crystal; case; method; calculated band gap [eV]; measured
w-AsB; external pressure of 4 GPa; r²SCAN-L; 1.31; AsB (cubic, F-43m) at ambient pressure: band gap = 1.81 eV